O3 on the bare GaN(10-10) surface, coverage 1.01 per nm², reacted: split into O2 (on Ga) and O (on N), 1 O-O bond opened
functional: RPBE-D3//r2SCAN+rVV10
remark: not checked against measurements; other products may be lower
reactive adsorption energy from the gas (negative if exothermic): -2.60 eV

an isolated pair of neutral Ge and Ba atoms, lowest electronic state found, positive if the Ba end is positive
functional: scalar-relativistic r2SCAN
dipole moment (0.3 Å apart): 1.79 D
dipole moment (0.35 Å apart): 1.29 D
dipole moment (0.4 Å apart): 0.17 D
dipole moment (0.45 Å apart): -1.30 D
dipole moment (0.5 Å apart): -2.17 D
dipole moment (0.6 Å apart): 2.27 D

magnesium and tantalum co-doped GaN, rocksalt phase, at 25% and 12.5% of the cation sites, respectively, stress-free, one quasi-random Ga30Mg12Ta6N48 cell
functional: PBEsol
remark: the same calculation in HSE06 missed its lab check
theoretical band gap (counting any defect levels): 1.77 eV

AbA BcB AbA polytype of 3-layer MoSe2, sites lettered from the bottom, anions in capitals, doped by two symmetric gates, carriers at 300 K, atoms held fixed
functional: rev-vdW-DF2 with spin-orbit coupling
remark: not checked against measurements; rough if the carriers fill a light pocket
Fermi level minus the valence band maximum with 3×10¹³ holes per cm²: -63 meV
Fermi level minus the valence band maximum with 1×10¹³ holes per cm²: -7 meV
Fermi level minus the valence band maximum with 0.3×10¹³ holes per cm²: 33 meV
Fermi level minus the conduction band minimum with 0.3×10¹³ electrons per cm²: -63 meV
Fermi level minus the conduction band minimum with 1×10¹³ electrons per cm²: -29 meV
Fermi level minus the conduction band minimum with 3×10¹³ electrons per cm²: 6 meV

amorphous SiO2 with 4.1 OH per nm², reaction [C4H9O3P]H* + HfI4 → [C4H9O3P]HfI3* + HI at a full inhibitor layer of butylphosphonic acid (bound by BuPO3H2 + OH* → PC4H10O3* + H2O; 3.4 per nm²), less one molecule per cell,, 1.45 nm² cell
functional: HSE06-D3(BJ)//r2SCAN+rVV10
remark: not checked against measurements; a chelated product may be lower; one patch of a glass that a learned potential made; the slab has a lower form
reaction energy (from the separated reactants to the separated products): -1.26 eV

Ru(0001) (clean surface), butyl(dimethylamino)dimethylsilane adsorbed, 1.01 nm² cell
functional: r2SCAN+rVV10
remark: crowded by its periodic images
change in the cell's dipole moment on adsorption (positive if its positive end points outward): 0.90 e Å
change in work function on adsorption: -1.64 eV
zero-point correction to the adsorption energy: -0.04 eV
harmonic entropy of adsorption (250 °C, 1 bar): -233 J/(mol K)

amorphous multicomponent oxide with In, Ga and Zn cations in a mole ratio of 1:1:2, Zn atom (bonded to 4 O; 2.35 Å from the defect) at an O vacancy holding one H (charge -1; as H on metal; the missing O was bonded to 1 In, 1 Ga and 2 Zn; nearest metals In at 1.7 Å, In at 2.1 Å, Zn at 2.2 Å, Ga at 2.7 Å and Zn at 3.2 Å)
functional: r²SCAN
remark: not checked against measurements; a learned potential made the glass; metals trap two of the electrons, and in HSE06 such forms are almost never as stable as charge +1; includes a lasting rearrangement of the glass; without the cell's charged background, about 0.2 eV higher per unit of positive charge; with the core hole its sign may differ
initial-state Zn 1s binding-energy shift (relative to its element's mean in the defect-free film): 0.09 eV
initial-state Zn 1s binding-energy shift (relative to the same atom without the defect): 0.29 eV

reaction Ti(CH3)Cl2(a) → Ti(CH3)Cl(a) + Cl(a) on Al-terminated γ-TiAl(110)
functional: RPBE//rev-vdW-DF2
remark: this method puts whole depositions too far uphill; may include the slab's own magnetism
reaction energy (each species adsorbed separately): 0.28 eV

wurtzite-structure AlN with 6.25% cation-site occupancy by silicon and 2.08% charge-compensating metal-site vacancies, (0001) film at -1% biaxial strain, one quasi-random Al44Si3N48 cell, single domain
functional: r2SCAN+rVV10
remark: not checked against measurements
piezoelectric constant e33: 1.34 C/m²
piezoelectric constant e31: -0.64 C/m²
piezoelectric constant e15: -0.39 C/m²
piezoelectric constant e31,f of a clamped film: -0.99 C/m²

amorphous HfO2 with 6.7 OH/nm², reaction [C2H5O]* + HfCl4 → Cl* + [C2H5O]HfCl3 at a full inhibitor layer of ethanol (bound by EtOH + OH* → C2H5O* + H2O; 5.9 per nm²), less one molecule per cell,, 1.19 nm² cell, gas at 10 Pa
functional: transition-state theory on ωB97M-V//r2SCAN+rVV10
remark: not checked against measurements; from a constrained structure, not a true saddle; in the adsorbed product the ligand only bridges to the surface; one patch of a glass that a learned potential made; the top may be a constrained point on the way into the layer; with estimated vibrations
log10 of the reverse rate constant in s⁻¹ (250 °C): -1.0

first transition state in the aqueous cleavage of the Si-C bond of SiF3-CH3 (a cluster model of a low-k organosilicate) by OH⁻, no further explicit waters, etchant at 1 mol/L, associative path; at this point: Si-O forms
functional: ωB97M-V/SMD//B3LYP-D4
Si-C Wiberg bond order (bond to the leaving group): 0.84
intrinsic atomic orbital charge on the central Si: 2.01 e
intrinsic atomic orbital charge on the leaving C: -0.96 e
Si-O Wiberg bond order (forming bond): 0.08

amorphous Si3N4 with 4.3 NH2 and 4.3 NH per nm², (diisopropylamino)silane adsorbed, 1.16 nm² cell
functional: r2SCAN+rVV10
remark: one patch of a glass that a learned potential made; the slab has a lower form
change in the cell's dipole moment on adsorption (positive if its positive end points outward): 0.04 e Å
zero-point correction to the adsorption energy: 0.03 eV
harmonic entropy of adsorption (250 °C, 1 bar): -185 J/(mol K)

F occupying the oxygen site in a-InGaZnO4, at an O site originally bonded to Ga at 1.93 Å, Zn at 1.95 Å, Ga at 1.97 Å, Fermi level at the conduction band minimum, against ½F2 and ½O2
functional: HISS
remark: a learned potential made the glass; not checked against measurements; one site in one model; includes a lasting rearrangement of the glass
formation energy (charge -1): 0.01 eV

reaction Ti(N(CH3)2)3Cp(g) + 2 [AlCl3]2(g) + 13/2 H2(g) → Al3Ti(s) + AlHCl2(g) + 3 CH3NCH2(g) + 5/2 C2H4(g) + 10 HCl(g)
functional: optB88-vdW//rev-vdW-DF2
remark: this method missed its lab check, putting depositions too far uphill
electronic reaction energy: 18.09 eV
reaction free energy with each gas at 1 bar (200 °C): 12.29 eV
reaction free energy with each gas at 1 bar (300 °C): 11.14 eV
reaction free energy with each gas at 1 bar (400 °C): 10.01 eV

reaction RuF* + H* → Ru* + HF* on Al-terminated RuAl(100)
functional: harmonic transition-state theory on r2SCAN+rVV10//rev-vdW-DF2
remark: the same calculation in rev-vdW-DF2 missed its lab check on barriers; an earlier saddle may be higher
log10 of the forward rate constant in s⁻¹ (200 °C, per site at unit coverages): 0.1
log10 of the forward rate constant in s⁻¹ (300 °C, per site at unit coverages): 2.3
log10 of the forward rate constant in s⁻¹ (400 °C, per site at unit coverages): 3.8
log10 of the backward rate constant in s⁻¹ (300 °C, per site at unit coverages): 11.2

amorphous multicomponent oxide with In, Ga and Zn cations in a mole ratio of 10:1:1, H atom (neighbours In at 1.86 Å (which has 5 O), In at 2.24 Å (5 O); nearest O at 2.53 and 2.82 Å) at interstitial H (charge -1; as H on metal; nearest metals In at 1.9 Å, In at 2.2 Å, In at 2.5 Å, In at 3.4 Å and In at 3.6 Å)
functional: LAK on r2SCAN geometries
remark: such values missed their lab check, which had only other elements; a learned potential made the glass; usually not the lowest form at this charge; includes a lasting rearrangement of the glass
quadrupole coupling C_Q of ²H: 0.048 MHz
field-gradient asymmetry η: 0.21

4H-SiC, Si-site W (WSi), 4H polytype, quasi-cubic (k) Si site, neutral, 2 unpaired electrons, 1e20 defects/cm³
functional: r2SCAN + T-matrix and Boltzmann transport
remark: this method missed its lab check; leaves out scattering by the defect's spin or reorientation
mean phonon-defect scattering rate from the mass change alone (2 THz): 3.5 ns⁻¹
mean phonon-defect scattering rate from the mass change alone (3 THz): 40 ns⁻¹
mean phonon-defect scattering rate from the mass change alone (4 THz): 600 ns⁻¹
mean phonon-defect scattering rate from the mass change alone (6 THz): 140 ns⁻¹
mean phonon-defect scattering rate from the mass change alone (8 THz): 62 ns⁻¹
mean phonon-defect scattering rate from the mass change alone (12 THz): 67 ns⁻¹

gaseous Si(CH2Ph)Cl3, name: (benzyl)trichlorosilane
functional: binary-encounter-Bethe (BEB) theory on Hartree-Fock orbitals with an ωB97M-V threshold
remark: not checked against measurements
total electron-impact ionization cross section at 10 eV: 0.315 Å²
total electron-impact ionization cross section at 12 eV: 1.04 Å²
total electron-impact ionization cross section at 15 eV: 3.21 Å²
total electron-impact ionization cross section at 20 eV: 8.85 Å²
total electron-impact ionization cross section at 30 eV: 17.2 Å²
total electron-impact ionization cross section at 50 eV: 24.3 Å²

amorphous In-Zn-O with In:Zn = 2:1, O atom (neighbours Zn at 1.86 Å (which has 4 O), In at 2.04 Å (5 O), In at 2.13 Å (6 O); 2.33 Å from the defect) at an O vacancy holding two H (charge +1; as two H on metals; the missing O was bonded to 3 In and 1 Zn; nearest metals In at 2.2 Å, In at 2.2 Å, In at 2.5 Å, Zn at 2.6 Å and In at 3.3 Å)
functional: LAK on r2SCAN geometries
remark: a learned potential made the glass; the structure isn't a minimum in HSE06; this form is never the stable one in HSE06
net s spin on the atom (in its PAW sphere): 0.005 electrons
net p spin on the atom (in its PAW sphere): 0.124 electrons

gallium–osmium neutral-atom pair in isolation, lowest electronic state found, relative to the separate atoms
functional: scalar-relativistic LDA
remark: not checked against measurements
interaction energy (0.35 Å apart): 8149.7 eV
interaction energy (0.4 Å apart): 5529.3 eV
interaction energy (0.45 Å apart): 3884.8 eV
interaction energy (0.5 Å apart): 2790.7 eV
interaction energy (0.6 Å apart): 1464.7 eV
interaction energy (0.7 Å apart): 797.6 eV

cleavage of the ClOF–O bond in gas-phase ClO2F
functional: B2GP-PLYP-D3(BJ)//ωB97X-D3(BJ)
remark: not checked against measurements
bond dissociation energy at 0 K: 2.96 eV

gas-phase reaction Al(CH3CH(CH2)CH3)2(hfac) → AlH(CH3CH(CH2)CH3)(hfac) + CH3C(CH2)CH3, hfac: hexafluoroacetylacetonate
functional: transition-state theory on PBE0-D3(BJ) with Lindemann falloff
remark: the same calculation in ωB97M-V missed its lab check on main-group rates
log10 of the rate constant in s⁻¹ (300 °C, in 100 Pa of N2): -3.6

low-k organosilicate glass (SiCOH) with a 1:1 CH3:Si ratio (Si22C22O33H66 supercell), reaction Si-O + HCl → Si-Cl + H-O of one molecule with one Si-O bond, at one 1.61 Å bond picked as typical, with the attacked Si bonded to 3 O and 1 C, and the leaving O to 2 Si at an angle of 149° to the bond
functional: PBE0-D3(BJ) on r2SCAN+rVV10 geometries
remark: the same calculation in r2SCAN+rVV10 missed its lab check on reaction energies; the glass is a bond-switching model
reaction energy (from the free gas and the empty glass, negative if favourable): 0.44 eV

bare Ru(0001) surface versus a methylated amorphous SiO2 surface used to model SiOCH, with 2.8 Si-CH3 and 1.4 OH per nm², initial uptake of tricarbonyl(trimethylenemethane)ruthenium after the inhibitor CF3COOH (100 Pa; a layer with a one-molecule gap in each cell wherever it stays), precursor at 10 Pa
functional: transition-state theory on rev-vdW-DF2//r2SCAN+rVV10 (no better than guessing on published processes)
remark: this method missed its lab check on sticking probabilities; first steps on ideal surfaces, not a film's selectivity; one patch of a glass that a learned potential made; the slab may have a lower form; this approach missed its lab check on selectivity
log10 of the uptake rate on Ru(0001) over that on SiOCH (150 °C): -22.8